DFT results

With mTASK, we obtain for Cs2SrPb2Se2S2 (space group C2/m) (remark: doubtful) an effective mass of electrons of 0.53 m0.
Calculations on La3Au3BiSbPH3 (space group R3) with r²SCAN yield an effective mass of electrons of 0.36 m0.
With r²SCAN, we obtain for Na2Be2SbAs (space group P-3m1) (superlattice with 2/2 periodicity) an effective mass of electrons of 0.52 m0.
Calculations on Ag2B2STe2Se (space group C2) with r²SCAN yield an effective mass of electrons of 0.25 m0.